formula	case	method	remark	reacting H-O distance at the transition state [angstrom]	reacting C-O distance at the transition state [angstrom]	reacting C-H distance at the transition state [angstrom]
bare (100) face of TiN	reaction [C4H6O2]H* + RuO4 → [C4H6O2]ORuO2(OH)* at a full inhibitor layer of butanoic acid (bound by nPrCOOH → C4H7O2* + ½ H2; 5.6 per nm²), surface cell area 1.78 nm²	r2SCAN+rVV10	an unconfirmed saddle	0.99	2.14	2.07